Relaxed structures from a DFT study of these cases:
- the Mn-N pair (Mn on Mo's site and interstitial N) in Mo (Im-3m); 108-site supercell
- Mn on Mo's site in Mo (Im-3m); 108-site supercell
- interstitial N in Mo (Im-3m); 108-site supercell

They can include metastable forms, forms that only their symmetry keeps from distorting, and reference structures, such as a clean host or a free molecule. Many lattices were held, and may come from another functional. Learned potentials proposed many of the starting structures, and made any amorphous part.

A supercell with Mn in place of Mo and interstitial N (1 Mn, 107 Mo and 1 N atoms, net moment 3.5 μB), relaxed in r2SCAN:
109
Lattice="0 -9.4647 -9.4647 9.4647 -9.4647 0 -9.4647 -9.4647 0" pbc="T T T"
Mo 3.134 -25.236 -9.463
Mo 3.176 -15.771 -9.463
Mo -3.11 -25.22 -9.42
Mo -0.045 -25.22 -9.42
N -1.577 -25.138 -7.887
Mo 1.565 -23.627 -7.887
Mn -1.577 -23.288 -7.887
Mo -4.737 -20.489 -7.887
Mo -1.577 -20.476 -7.887
Mo 1.582 -20.489 -7.887
Mo 4.728 -20.525 -7.887
Mo 7.887 -17.655 -7.887
Mo -7.889 -17.369 -7.887
Mo 4.735 -17.369 -7.887
Mo -4.74 -17.346 -7.887
Mo -1.577 -17.345 -7.887
Mo 1.585 -17.346 -7.887
Mo -4.745 -14.205 -7.887
Mo -1.577 -14.225 -7.887
Mo 1.59 -14.205 -7.887
Mo 4.744 -14.162 -7.887
Mo -1.577 -11.132 -7.887
Mo 1.582 -11.06 -7.887
Mo -0.045 -25.22 -6.354
Mo 6.354 -15.755 -6.354
Mo 0.031 -22.037 -6.279
Mo -6.307 -18.924 -6.309
Mo -3.156 -18.909 -6.309
Mo 0.001 -18.909 -6.309
Mo 3.152 -18.924 -6.309
Mo -6.33 -15.771 -6.311
Mo -3.162 -15.773 -6.303
Mo 0.007 -15.773 -6.303
Mo 3.176 -15.771 -6.311
Mo -6.305 -12.617 -6.307
Mo -3.157 -12.638 -6.307
Mo 0.002 -12.638 -6.307
Mo 3.15 -12.617 -6.307
Mo 6.279 -12.572 -6.279
Mo -3.174 -9.5 -6.291
Mo 0.019 -9.5 -6.291
Mo -1.577 -20.489 -4.728
Mo 1.582 -20.497 -4.728
Mo -4.738 -17.348 -4.726
Mo -1.577 -17.346 -4.725
Mo 1.583 -17.348 -4.726
Mo 4.737 -17.344 -4.737
Mo -7.893 -14.196 -4.738
Mo -4.738 -14.202 -4.727
Mo -1.577 -14.205 -4.72
Mo 1.583 -14.202 -4.727
Mo 4.738 -14.196 -4.738
Mo 7.887 -14.162 -4.744
Mo -1.577 -11.06 -4.728
Mo -4.741 -11.046 -4.724
Mo 1.586 -11.046 -4.724
Mo 4.728 -11.032 -4.728
Mo -1.577 -7.904 -4.735
Mo 1.573 -7.879 -4.737
Mo -3.156 -18.924 -3.158
Mo 0.001 -18.924 -3.158
Mo 3.155 -18.924 -3.155
Mo -6.31 -15.766 -3.155
Mo 3.155 -15.766 -3.155
Mo 6.311 -15.771 -3.176
Mo -6.31 -12.614 -3.155
Mo -3.158 -12.617 -3.16
Mo 0.003 -12.617 -3.16
Mo 3.155 -12.614 -3.155
Mo 6.307 -12.617 -3.15
Mo -3.156 -9.46 -3.152
Mo 0.001 -9.46 -3.152
Mo 3.155 -9.459 -3.155
Mo -0.001 -6.307 -3.176
Mo 0.003 -3.152 -3.15
Mo -3.153 -15.771 -3.134
Mo -0.001 -15.771 -3.134
Mo -1.577 -17.369 -1.575
Mo 1.573 -17.344 -1.573
Mo -4.727 -14.196 -1.572
Mo -1.577 -14.162 -1.565
Mo 1.572 -14.196 -1.572
Mo 4.727 -14.202 -1.583
Mo 7.887 -11.06 -1.582
Mo -7.879 -11.046 -1.586
Mo -4.737 -11.032 -1.582
Mo -1.577 -11.025 -1.582
Mo 1.582 -11.032 -1.582
Mo 4.724 -11.046 -1.586
Mo -4.738 -7.883 -1.583
Mo -1.577 -7.881 -1.585
Mo 1.583 -7.883 -1.583
Mo 4.737 -7.879 -1.573
Mo -1.577 -4.741 -1.59
Mo 1.583 -4.737 -1.583
Mo -3.186 -12.572 -0.031
Mo 0.031 -12.572 -0.031
Mo 3.16 -12.617 -0.003
Mo -9.446 -9.5 -0.019
Mo -6.307 -9.46 -0.001
Mo 3.152 -9.46 -0.001
Mo 6.291 -9.5 -0.019
Mo -3.156 -9.445 -0.001
Mo 0.001 -9.445 -0.001
Mo -3.162 -6.308 -0.007
Mo 0.007 -6.308 -0.007
Mo -3.157 -3.173 -0.002
Mo 0.002 -3.173 -0.002
Mo 3.15 -3.152 -0.003

A supercell with Mn in place of Mo and interstitial N (1 Mn, 107 Mo and 1 N atoms, net moment 3.4 μB), relaxed in r2SCAN:
109
Lattice="0 -9.4647 -9.4647 9.4647 -9.4647 0 -9.4647 -9.4647 0" pbc="T T T"
Mo 3.148 -22.081 -9.458
Mo -6.316 -18.935 -9.457
Mo -3.156 -18.936 -9.456
Mo 0.003 -18.936 -9.458
Mo 3.154 -18.931 -9.459
Mo -6.316 -15.775 -9.456
Mo 0.01 -15.776 -9.455
Mo -3.156 -12.61 -9.455
Mo 0.005 -12.615 -9.459
Mo 3.155 -12.622 -9.461
Mo -0.002 -9.465 -9.461
Mo -3.155 -15.774 -9.435
Mn -1.631 -23.716 -7.887
Mo 1.533 -23.667 -7.887
Mo -1.583 -20.551 -7.887
Mo -4.73 -20.523 -7.887
Mo 1.575 -20.509 -7.887
Mo 4.734 -20.487 -7.887
Mo -4.739 -17.358 -7.887
Mo -1.57 -17.366 -7.887
Mo 1.597 -17.351 -7.887
Mo -7.904 -17.35 -7.887
Mo 4.759 -17.325 -7.887
Mo 7.868 -17.296 -7.887
N 6.304 -15.78 -7.887
Mo -4.747 -14.19 -7.887
Mo -1.573 -14.192 -7.887
Mo 1.6 -14.197 -7.887
Mo 4.788 -14.216 -7.887
Mo -1.578 -11.019 -7.887
Mo 1.578 -11.041 -7.887
Mo -0.002 -22.086 -6.306
Mo 3.148 -22.081 -6.317
Mo -3.156 -18.936 -6.318
Mo 0.003 -18.936 -6.317
Mo 3.154 -18.931 -6.315
Mo -6.316 -15.775 -6.318
Mo -3.155 -15.774 -6.34
Mo 0.01 -15.776 -6.319
Mo 3.153 -15.772 -6.285
Mo -3.156 -12.61 -6.319
Mo 0.005 -12.615 -6.315
Mo 3.155 -12.622 -6.314
Mo 6.296 -12.606 -6.273
Mo -3.153 -9.466 -6.285
Mo -0.002 -9.465 -6.314
Mo 3.149 -9.471 -6.318
Mo 0.014 -6.323 -6.273
Mo 6.305 -15.779 -5.962
Mo -4.739 -17.358 -4.755
Mo -1.573 -17.357 -4.757
Mo -4.737 -14.193 -4.757
Mo -1.573 -14.193 -4.755
Mo -1.573 -20.504 -4.732
Mo 1.574 -20.511 -4.735
Mo 1.577 -17.359 -4.733
Mo 4.713 -17.371 -4.687
Mo -7.885 -14.193 -4.732
Mo 1.577 -14.193 -4.735
Mo 4.712 -14.175 -4.681
Mo 7.908 -14.176 -4.7
Mo -4.739 -11.042 -4.733
Mo -1.574 -11.042 -4.735
Mo 1.58 -11.039 -4.729
Mo 4.732 -11.04 -4.734
Mo -1.556 -7.908 -4.681
Mo 1.579 -7.888 -4.734
Mo -3.156 -15.776 -3.268
Mo -3.152 -18.937 -3.177
Mo 0.005 -18.939 -3.165
Mo -6.317 -15.771 -3.177
Mo 0.005 -15.776 -3.181
Mo -6.32 -12.614 -3.165
Mo -3.156 -12.614 -3.181
Mo 0.004 -12.616 -3.164
Mo 3.147 -9.473 -3.162
Mo 3.147 -15.771 -3.133
Mo 3.145 -12.614 -3.145
Mo 6.309 -12.614 -3.129
Mo -6.318 -9.473 -3.147
Mo -3.152 -9.472 -3.133
Mo 0.005 -9.474 -3.145
Mo 0.005 -6.311 -3.129
Mo 0.004 -3.151 -3.145
Mo -3.156 -6.311 -3.042
Mo -1.556 -17.372 -1.629
Mo 1.579 -17.352 -1.576
Mo -4.753 -14.175 -1.629
Mo -1.556 -14.176 -1.61
Mo 1.58 -14.193 -1.578
Mo 4.728 -14.193 -1.553
Mo -7.884 -11.039 -1.581
Mo -4.733 -11.04 -1.576
Mo -1.573 -11.039 -1.578
Mo 1.574 -11.046 -1.574
Mo 4.726 -11.042 -1.577
Mo 7.891 -11.042 -1.575
Mo -4.739 -7.894 -1.555
Mo -1.573 -7.892 -1.553
Mo 1.577 -7.894 -1.577
Mo 4.713 -7.907 -1.623
Mo -1.573 -4.728 -1.555
Mo 1.577 -4.729 -1.575
Mo -3.159 -15.779 -0.347
Mo 0.014 -15.788 -0.037
Mo -3.169 -12.606 -0.037
Mo -0.002 -12.622 -0.004
Mo 6.312 -9.466 -0.025
Mo 3.153 -6.308 -0.025

A supercell with Mn in place of Mo and interstitial N (1 Mn, 107 Mo and 1 N atoms, net moment 3.5 μB), relaxed in r2SCAN:
109
Lattice="0 -9.4647 -9.4647 9.4647 -9.4647 0 -9.4647 -9.4647 0" pbc="T T T"
Mo -6.307 -18.933 -9.461
Mo 3.152 -18.933 -9.461
Mo -6.309 -15.77 -9.462
Mo 3.154 -15.77 -9.462
Mo -3.159 -12.622 -9.462
Mo 0.004 -12.622 -9.462
Mo -3.159 -18.934 -9.438
Mo 0.004 -18.934 -9.438
Mo -3.16 -15.77 -9.438
Mo 0.005 -15.77 -9.438
Mo 7.887 -17.33 -8.256
Mn -1.577 -23.664 -7.914
Mo 1.536 -23.665 -7.883
Mo -1.577 -20.552 -7.878
Mo -4.738 -20.513 -7.883
Mo 1.583 -20.513 -7.883
Mo 4.737 -20.502 -7.883
Mo -7.886 -17.352 -7.916
Mo -4.743 -17.353 -7.879
Mo -1.577 -17.359 -7.856
Mo 1.588 -17.353 -7.879
Mo 4.731 -17.352 -7.916
Mo -4.748 -14.191 -7.88
Mo -1.577 -14.187 -7.878
Mo 1.594 -14.191 -7.88
Mo 4.774 -14.2 -7.883
Mo -1.577 -11.04 -7.913
Mo 1.572 -11.037 -7.883
Mo 0.008 -22.094 -6.295
Mo -3.162 -18.937 -6.311
Mo 0.007 -18.937 -6.311
Mo 3.172 -18.926 -6.313
N 7.887 -17.335 -6.32
Mo -6.33 -15.774 -6.31
Mo -3.163 -15.768 -6.311
Mo 0.008 -15.768 -6.311
Mo 3.175 -15.774 -6.31
Mo 6.33 -15.822 -6.295
Mo -6.309 -12.619 -6.31
Mo -3.153 -12.602 -6.31
Mo -0.002 -12.602 -6.31
Mo 3.154 -12.619 -6.31
Mo 6.302 -12.629 -6.295
Mo 3.138 -9.461 -6.313
Mo -3.124 -9.434 -6.31
Mo -0.031 -9.434 -6.31
Mo -0.021 -6.358 -6.295
Mo -1.577 -17.352 -4.767
Mo -1.577 -20.515 -4.74
Mo 1.582 -20.513 -4.741
Mo -4.744 -17.353 -4.742
Mo 1.589 -17.353 -4.742
Mo 4.734 -17.347 -4.71
Mo -7.893 -14.198 -4.734
Mo -4.74 -14.189 -4.74
Mo -1.577 -14.188 -4.734
Mo 1.586 -14.189 -4.74
Mo 4.738 -14.198 -4.734
Mo 7.887 -14.189 -4.731
Mo -4.73 -11.034 -4.735
Mo -1.577 -11.042 -4.708
Mo 1.575 -11.034 -4.735
Mo 4.728 -11.048 -4.741
Mo 1.575 -7.882 -4.71
Mo -1.577 -7.883 -4.38
Mo -3.157 -18.935 -3.183
Mo 0.002 -18.935 -3.183
Mo -6.308 -15.767 -3.157
Mo -3.158 -15.769 -3.184
Mo 0.003 -15.769 -3.184
Mo 3.153 -15.767 -3.157
Mo -9.461 -12.618 -3.153
Mo -6.309 -12.622 -3.153
Mo -3.158 -12.623 -3.158
Mo 0.003 -12.623 -3.158
Mo 3.154 -12.622 -3.153
Mo 6.306 -12.618 -3.153
Mo -6.311 -9.467 -3.156
Mo 3.156 -9.467 -3.156
Mo -3.173 -9.487 -3.101
Mo 0.018 -9.487 -3.101
Mo -3.175 -6.288 -3.101
Mo 0.02 -6.288 -3.101
Mo -1.577 -17.352 -1.703
Mo 1.583 -17.351 -1.602
Mo -4.739 -14.19 -1.587
Mo -1.577 -14.19 -1.568
Mo 1.584 -14.19 -1.587
Mo 4.723 -14.188 -1.567
Mo -4.738 -11.051 -1.568
Mo -1.577 -11.05 -1.554
Mo 1.583 -11.051 -1.568
Mo -7.877 -11.048 -1.588
Mo 4.722 -11.048 -1.588
Mo 7.887 -11.048 -1.6
Mo -4.74 -7.889 -1.556
Mo 1.586 -7.889 -1.556
Mo 4.726 -7.886 -1.602
Mo -1.577 -4.725 -1.559
Mo 1.587 -4.724 -1.567
Mo -1.577 -7.888 -1.459
Mo 0.02 -18.952 -0.053
Mo -3.185 -15.765 -0.066
Mo 0.031 -15.765 -0.066
Mo 6.289 -9.487 -0.053
Mo -3.17 -12.611 -0.009
Mo 0.015 -12.611 -0.009
Mo 3.156 -12.621 0
Mo 3.153 -3.156 0
